DFT results

We ran DFT (r2SCAN) on Mg2Pt in Pnma and found that its ρ_calc is 7.48 g/cc, its E_compound − E_competing phases is 26 meV/atom, its atomisation energy per atom is 3.75 eV per atom and its electronic density of states at the Fermi level N(E_F) is 0.31 per eV per atom.
When Lu3CoGa5 in #189 is calculated with DFT (r2SCAN), the ρ_calc is 9.59 g/cc, the E_compound − E_competing phases is -29 meV/atom, the atomisation energy per atom is 4.18 eV per atom and the electronic density of states at the Fermi level N(E_F) is 0.29 per eV per atom.
When BaPtIn in #129 is calculated with DFT (r2SCAN), the ρ_calc is 8.85 g/cc, the E_compound − E_competing phases is 58 meV/atom, the atomisation energy per atom is 4.13 eV per atom and the electronic density of states at the Fermi level N(E_F) is 0.47 per eV per atom.
When LiTl2InCl6 in Fm-3m is calculated with r2SCAN+rVV10, the ρ_calc is 4.96 g/cc, the E_compound − E_competing phases is 6 meV/atom and the atomisation energy per atom is 3.20 eV per atom.
When Ba2Ni2CuN2 in Cmce is calculated with DFT (r2SCAN), the ρ_calc is 5.83 g/cc, the atomisation energy per atom is 4.29 eV per atom and the electronic density of states at the Fermi level N(E_F) is 0.30 per eV per atom.
When tetragonal strontium titanate in #140 is calculated with DFT (r2SCAN), the ρ_calc is 5.11 g/cc, the E_compound − E_competing phases is -47 meV/atom and the atomisation energy per atom is 6.45 eV per atom. In experiments on SrTiO3 (perovskite, Pm-3m), the density is 5.12 g/cm³ (from unit-cell volume).
When trigonal lithium hexafluorozirconate is calculated with DFT (r2SCAN), the ρ_calc is 3.69 g/cc, the E_compound − E_competing phases is -10 meV/atom and the atomisation energy per atom is 5.24 eV per atom.
We ran DFT (r2SCAN) on LaZrTa5W3 in #129 and found that its ρ_calc is 14.35 g/cc, its E_compound − E_competing phases is 63 meV/atom, its atomisation energy per atom is 7.34 eV per atom and its electronic density of states at the Fermi level N(E_F) is 0.99 per eV per atom.
We ran DFT (PBEsol) on ZrWRu2P2 in #11 and found that its ρ_calc is 10.61 g/cc and its electronic density of states at the Fermi level N(E_F) is 0.63 per eV per atom.
When CsPaO3 in C2/m is calculated with DFT (r2SCAN), the ρ_calc is 6.22 g/cc, the E_compound − E_competing phases is 46 meV/atom and the atomisation energy per atom is 6.37 eV per atom.
We ran DFT (r2SCAN) on SrCdP2O7 in P21/c and found that its ρ_calc is 4.12 g/cc, its E_compound − E_competing phases is -10 meV/atom and its atomisation energy per atom is 5.27 eV per atom.
We ran DFT (r2SCAN) on Pr6Pd13Cd4 in #229 and found that its ρ_calc is 9.35 g/cc, its E_compound − E_competing phases is -47 meV/atom and its electronic density of states at the Fermi level N(E_F) is 0.30 per eV per atom.
We ran DFT (r2SCAN) on zinc tungstate (ZnWO4) in #13 and found that its ρ_calc is 7.91 g/cc, its E_compound − E_competing phases is -54 meV/atom and its atomisation energy per atom is 5.61 eV per atom. Measurements on it find a density of 7.872 g/cm³ (sanmartinite (wolframite type), 298 K, X-ray density, X-ray diffraction).
When aluminum tantalate (AlTaO4) in #13 is calculated with DFT (r2SCAN), the ρ_calc is 7.50 g/cc, the E_compound − E_competing phases is 8 meV/atom and the atomisation energy per atom is 7.02 eV per atom. When AlTaO4 (alumotantite, Pbcn) is measured, the density is 7.47 g/cm³.
We ran DFT (PBE) on MgRh6As4 in P-6m2 and found that its ρ_calc is 9.17 g/cc, its E_compound − E_competing phases is 9 meV/atom, its atomisation energy per atom is 4.86 eV per atom and its electronic density of states at the Fermi level N(E_F) is 0.53 per eV per atom.
We ran DFT (r2SCAN) on lithium hexafluorohafnate (Li2HfF6) in #162 and found that its ρ_calc is 5.21 g/cc and its E_compound − E_competing phases is -41 meV/atom.
We ran DFT (PBE) on CsCl-type IrGa and found that its ρ_calc is 15.23 g/cc, its E_compound − E_competing phases is 4 meV/atom, its atomisation energy per atom is 5.34 eV per atom and its electronic density of states at the Fermi level N(E_F) is 0.29 per eV per atom.
When β-tungsten monoboride is calculated with DFT (r2SCAN), the ρ_calc is 15.62 g/cc, the E_compound − E_competing phases is 15 meV/atom, the atomisation energy per atom is 7.44 eV per atom and the electronic density of states at the Fermi level N(E_F) is 0.38 per eV per atom. Experiment gives WB (Cmcm) a density of 16 g/cm³ (β). Experiment gives WB (tetragonal, I41/amd) a cohesive energy of 7.73 eV per atom (atomization energy from thermochemical data at 298 K).
When WRe2Os2 in #166 is calculated with DFT (r2SCAN), the ρ_calc is 21.21 g/cc, the atomisation energy per atom is 7.82 eV per atom and the electronic density of states at the Fermi level N(E_F) is 0.76 per eV per atom.
When Ni2InGa2 in #164 is calculated with DFT (r2SCAN), the ρ_calc is 8.29 g/cc, the E_compound − E_competing phases is 10 meV/atom, the atomisation energy per atom is 3.83 eV per atom and the electronic density of states at the Fermi level N(E_F) is 0.27 per eV per atom.
When SrRhGa in #129 is calculated with r2SCAN+rVV10, the ρ_calc is 6.15 g/cc, the E_compound − E_competing phases is -46 meV/atom, the atomisation energy per atom is 4.28 eV per atom and the electronic density of states at the Fermi level N(E_F) is 0.22 per eV per atom.
When Li3AgTe2 in Cmcm is calculated with DFT (r2SCAN), the ρ_calc is 4.54 g/cc, the E_compound − E_competing phases is 11 meV/atom and the atomisation energy per atom is 2.93 eV per atom.
We ran DFT (r2SCAN) on NaInS2 in R-3m and found that its ρ_calc is 4.01 g/cc, its E_compound − E_competing phases is -72 meV/atom and its atomisation energy per atom is 3.45 eV per atom.
We ran r2SCAN+rVV10 on magnesium hydroxybromide (Mg(OH)Br) in #62 and found that its ρ_calc is 3.42 g/cc, its E_compound − E_competing phases is -14 meV/atom and its atomisation energy per atom is 3.99 eV per atom.
When Nb in Im-3m is calculated with r2SCAN+rVV10, the ρ_calc is 8.64 g/cc, the atomisation energy per atom is 6.77 eV per atom and the electronic density of states at the Fermi level N(E_F) is 1.401 per eV per atom. In the lab, it shows a density of 8.57 g/cm³ (at STP) and a cohesive energy of 721.3 kJ/mol (enthalpy of atomisation).
When Zr4Pt4Ga2SbHTe in P1 (no spin) is calculated with DFT (r2SCAN), the ρ_calc is 10.07 g/cc and the atomisation energy per atom is 5.42 eV per atom.
We ran DFT (r2SCAN) on CuGaCl4 in #112 and found that its ρ_calc is 3.05 g/cc, its E_compound − E_competing phases is -32 meV/atom and its atomisation energy per atom is 3.10 eV per atom.
We ran DFT (PBE) on CsNi2Sn6 in #127 and found that its ρ_calc is 6.37 g/cc, its atomisation energy per atom is 3.42 eV per atom and its electronic density of states at the Fermi level N(E_F) is 0.48 per eV per atom.
We ran DFT (r2SCAN) on Na5(N3)Cl4 in #12 and found that its ρ_calc is 2.08 g/cc, its E_compound − E_competing phases is 42 meV/atom and its atomisation energy per atom is 3.48 eV per atom.
When HfNF in #11 is calculated with DFT (r2SCAN), the ρ_calc is 9.37 g/cc, the E_compound − E_competing phases is 17 meV/atom and the atomisation energy per atom is 6.84 eV per atom.
We ran DFT (r2SCAN) on KScO2 in #166 and found that its ρ_calc is 3.53 g/cc, its E_compound − E_competing phases is -108 meV/atom and its atomisation energy per atom is 5.66 eV per atom. Experimentally, KScO2 (R-3m) has a density of 3.46 g/cm³ (α-NaFeO2 type, powder).
We ran DFT (r2SCAN) on BaZrGe3O9 in #188 and found that its ρ_calc is 4.47 g/cc, its E_compound − E_competing phases is 12 meV/atom and its atomisation energy per atom is 5.69 eV per atom.